scalar-relativistic LDA predicts that a pair of neutral Sb and I atoms in vacuum (lowest potential curve found, separated-atom asymptote set to zero) (remark: not checked against measurements) has an interaction energy (0.35 Å apart) of 9742.1 eV, an interaction energy (0.4 Å apart) of 6829.5 eV, an interaction energy (0.45 Å apart) of 4932.7 eV, an interaction energy (0.5 Å apart) of 3646.3 eV, an interaction energy (0.6 Å apart) of 2049.6 eV and an interaction energy (0.7 Å apart) of 1210.8 eV.
r2SCAN with semicore states gives an In atom (bonded to 5 O at 2.04 to 2.30 Å) in amorphous In-Ga-Zn-O (In:Ga:Zn = 2:1:2) (pristine, quenched model 2) (remark: such values missed their lab check, which had only other elements; a learned potential made the glass) a quadrupole coupling C_Q of ¹¹⁵In of -274 MHz.
transition-state theory on HSE06-D3(BJ)//r2SCAN+rVV10 gives the reaction OH* + FC6H4NH2 → C6H5FN* + H2O on OH-terminated amorphous Al2O3 (7.2 OH nm⁻²) (A = 1.11 nm², P = 10 Pa) (remark: r2SCAN+rVV10 missed its lab check on sticking probabilities; one patch of a glass that a learned potential made; the slab has a lower form) a Arrhenius activation energy of the reaction from the adsorbed state (250 °C) of 1.43 eV, a log10 of the rate constant of the reaction from the adsorbed state in s⁻¹ (250 °C) of -1.4, a log10 of the reverse rate constant in s⁻¹ (250 °C) of 7.7 and a log10 of the reaction probability per collision (250 °C) of -6.8.
r2SCAN+rVV10 gives a short-circuited TiN(111)/GaN(0001)/TiN(111) capacitor with a wurtzite film and N-terminated electrodes (8 cation planes thick, rock-salt TiN strained to fit the film, abrupt single-domain model, at the interface that the polarization points away from) (remark: not checked against measurements; the electrode is strained by up to 6.6%; an electrode reconstructed) an areal density of contacts from the film's N to the electrode's Ti of 11.4 per nm², a shortest length of contacts from the film's N to the electrode's Ti of 2.04 Å, a mean length of contacts from the film's N to the electrode's Ti of 2.04 Å, an areal density of contacts from the film's Ga to the electrode's Ti of 34.2 per nm², a shortest length of contacts from the film's Ga to the electrode's Ti of 3.25 Å and a mean length of contacts from the film's Ga to the electrode's Ti of 3.25 Å.
harmonic transition-state theory on RPBE//rev-vdW-DF2 gives Ir(211): cyclo[CCHCH(O)CHCHCH]* → cyclo[CCCH(O)CHCHCH]* + H* a log10 of the forward rate constant in s⁻¹ (200 °C) of 6.4, a log10 of the forward rate constant in s⁻¹ (300 °C) of 7.6, a log10 of the forward rate constant in s⁻¹ (400 °C) of 8.5 and a log10 of the backward rate constant in s⁻¹ (300 °C, per site at unit coverages) of 5.4.
scalar-relativistic r2SCAN predicts that a pair of neutral Ca and Os atoms in vacuum (lowest-energy state found, classical scattering from the repulsive branch, Ca incident on Os at rest, as a function of laboratory energy) (remark: not checked against measurements) has a nuclear stopping cross section (at 121 eV) of 141 eV Å², a nuclear stopping cross section (at 363 eV) of 274 eV Å², a nuclear stopping cross section (at 1211 eV) of 516 eV Å² and a nuclear stopping cross section (at 3632 eV) of 815 eV Å².
scalar-relativistic LDA gives a pair of neutral Co and Cd atoms in vacuum (lowest state identified, atoms colliding head-on, vs. initial relative kinetic energy) (remark: not checked against measurements) a distance of closest approach (at 1000 eV) of 0.609 Å and a distance of closest approach (at 3000 eV) of 0.437 Å.
scalar-relativistic LDA predicts that an isolated pair of neutral Cr and Hg atoms (lowest electronic state found, relative to the separate atoms) (remark: not checked against measurements) has an interaction energy (1.3 Å apart) of 48.45 eV, an interaction energy (1.4 Å apart) of 32.56 eV, an interaction energy (1.5 Å apart) of 21.81 eV, an interaction energy (1.6 Å apart) of 14.50 eV, an interaction energy (1.8 Å apart) of 5.942 eV and an interaction energy (2 Å apart) of 2.055 eV.
transition-state theory on optB88-vdW//r2SCAN+rVV10 predicts that the reaction HfCp(NMe2)3 → C11H22HfN3* + H* (by C-H scission; HfCp(NMe2)3 = (cyclopentadienyl)tris(dimethylamido)hafnium) at a full inhibitor layer of methanethiol (bound by MeSH → CH3S* + ½ H2; 6.3 per nm²), less one molecule per cell, on clean Ru(0001) (A = 1.57 nm², P = 10 Pa) (remark: not checked against measurements; the inhibitors move aside, over an unknown barrier; with estimated vibrations) has a Arrhenius activation energy of the reaction from the adsorbed state (250 °C) of 0.63 eV, a log10 of the rate constant of the reaction from the adsorbed state in s⁻¹ (250 °C) of 2.2, a log10 of the reverse rate constant in s⁻¹ (250 °C) of 9.6 and a log10 of the reaction probability per collision (250 °C) of -9.5.
DFT (r2SCAN) gives F_i in zinc-blende SiGe in No. 216 (chemically ordered alloy, defect charge -1) (remark: such values missed their lab check; one k-point can split like atoms by about 0.3 eV) an initial-state Ge 2p binding-energy shift from the perfect crystal (mean over 3 atoms 2.7 Å from the defect's centre) of -0.52 eV, an initial-state Ge 2p binding-energy shift from the perfect crystal (mean over 3 atoms 2.9 Å from the defect's centre) of -0.29 eV, an initial-state Ge 2p binding-energy shift from the perfect crystal (one atom 4.4 Å from the defect's centre) of -0.52 eV and an initial-state Ge 2p binding-energy shift from the perfect crystal (mean over 3 atoms 4.9 Å from the defect's centre) of -0.33 eV.
HISS gives an undercoordinated Si atom with three Si neighbours near the interface of a La-doped HfO2/SiO2 stack on Si(001) (0.7 Å from the bottom SiO2/Si(001) interface (interface 4), on the Si side) (remark: one site in one model; the same calculation in HSE06 failed its lab check) a transition level above valence band of Si (+1/0) of 0.24 eV and a transition level above valence band of Si (0/-1) of 1.38 eV.
r2SCAN-D4//PBE0-D3(BJ) gives the gas-phase reaction GeCl4(NHMe2) → GeCl4 + HNMe2 (remark: not checked against measurements) a bond dissociation enthalpy at 298 K of 33.8 kJ/mol.
r2SCAN ΔSCF on r2SCAN+rVV10 geometries gives an O atom (in H3O3Si; bonded to 2 O) of the adsorbed product of the step O-SiH3* + O3 → O-SiH2(OOOH)* (earlier: SiH3(NiPr2) binds at O-H and loses NiPr2 as HNiPr2) on α-cristobalite SiO2(101) slab with single (Q3) silanols at a coverage of 4.9 nm⁻² (at a coverage of 0.61/nm²) (remark: not checked against measurements; the product may have lower forms; less sure, as electrons probably drifted into a level that the hole pulls down) a core-level O 1s binding-energy shift (relative to O bonded to 2 O in gaseous O3) of -6.24 eV and a final-state (screening) part of the O 1s shift (relative to O bonded to 2 O in gaseous O3) of -1.85 eV.
r2SCAN on HSE06 geometries predicts that N on O's site in rutile SnO2 in P42/mnm (charge 0, spin 1/2, about C2v symmetry, nucleus: O with 3 Sn at 2.06 to 2.07 Å, 2.93 Å from the atom with the most spin, mean of 4 alike, the higher in isotropic coupling's size of 2 such) has a quadrupole coupling eQVzz/h of ¹⁷O of 6.21 MHz and a net spin on the atom (in its Voronoi cell) of 0.014 electrons.
transition-state theory on HSE06-D3(BJ)//r2SCAN+rVV10 predicts that the reaction O-H* + O-HfCl3* → (O)2HfCl2* + HCl (later ligand exchange; following O-H* + HfCl4 → O-HfCl3* + HCl; the grafted Hf is bonded to two O and one OH of the surface) on m-ZrO2(-111) surface hydroxylated with 4.5 bridge-bonded OH per nm² (1.33 nm² simulation cell) (remark: r2SCAN+rVV10 missed its lab check on barriers; the products lie above the transition state; the saddle may be that of another motion) has a log10 of the rate constant of crossing the barrier in s⁻¹ (100 °C) of -7.9, a log10 of the rate constant of crossing the barrier in s⁻¹ (200 °C) of -3.3, a log10 of the rate constant of crossing the barrier in s⁻¹ (300 °C) of -0.4 and a log10 of the rate constant of crossing the barrier in s⁻¹ (400 °C) of 1.7.
harmonic transition-state theory on RPBE//rev-vdW-DF2 predicts that cyclo[CH(SiI2)CHCHCHCH]* -> (Cp)* + SiI2* on Si-terminated NbSi2(10-12) (remark: the surface itself rearranges; further bonds break past the saddle) has a log10 of the backward rate constant in s⁻¹ (300 °C, per site at unit coverages) of 4.3.
B3LYP-D4/C-PCM predicts that the second transition state in the aqueous cleavage of the Si-Si bond of Si(SiH3)(NH2)(OH)-SiH3 (a cluster model of silicon with nitrogen) by OH⁻ (3 further explicit waters, etchant at 1 mol/L, associative path; at this point: Si-Si breaks) has a Si-Si distance (bond to the leaving group) of 3.042 Å and a magnitude of the imaginary frequency of 96 cm-1.
ωB97M-V/SMD//B3LYP-D4 with no outer waters gives [AuCl3]²⁻ dissolved in water (trigonal planar, singlet) a lowest Wiberg bond order from Au to Cl of 0.26 and a highest Wiberg bond order from Au to Cl of 0.27.
r2SCAN with semicore states gives a Zn atom (bonded to 3 O at 1.86 to 1.87 Å) in amorphous InGaZnO4 of low density (4.75 g/cm³) (defect-free, quenched sample 1) (remark: such values missed their lab check; a learned potential made the glass) a quadrupole coupling C_Q of ⁶⁷Zn of 59.1 MHz.
PBE0-D3(BJ)//ωB97X-D3(BJ) gives the gas-phase dissociative electron attachment e⁻ + IrF3(OH) → IrF2(OH)⁻ + F (remark: not checked against measurements) a thermochemical threshold energy at 0 K of 1.32 eV.
RPBE predicts that Sb_Ta in WC-type TaN (remark: not checked against measurements) has a relaxation volume of 5.4 Å³, a slope of the formation energy with tensile biaxial strain in the (001) plane of -96 meV/% and a slope of the formation energy with tensile strain under uniaxial stress along [100] of -34 meV/%.
detailed balance with unit sticking on optB88-vdW//rev-vdW-DF2 predicts that a SiCl4 surface species on tetragonal MoSi2(110) with Mo and Si in the outermost layer (remark: the same calculation in rev-vdW-DF2 missed its lab check on binding energies) has a log10 of the desorption rate constant in s⁻¹ (200 °C) of -3.3, a log10 of the desorption rate constant in s⁻¹ (300 °C) of -0.1 and a log10 of the desorption rate constant in s⁻¹ (400 °C) of 2.2.
r2SCAN+rVV10 predicts that an individual Ir atom on the (10-10) surface of Co (remark: this method missed its lab check on metal adatoms) has an adsorption energy from the free atom (negative if bound) of -6.440 eV.
r2SCAN-D4/SMD//B3LYP-D4 predicts that HF + Ge(OH)(GeH3)(SiH3)2 → GeH4 + GeF(OH)(SiH3)2 (in water) (undissociated species, c = 1 mol/L, pure H2O as implicit solvent only) (remark: checked against only a few measurements; the continuum hydrates HF too weakly) has a Gibbs energy of reaction at 25 °C of -39.2 kJ/mol.